DFT results

When V2SnSb (Pmmm) (1 + 1 superlattice) is calculated with r2SCAN meta-GGA, the mean Sb–neighbor distance (6 nearest neighbors) is 2.747 Å.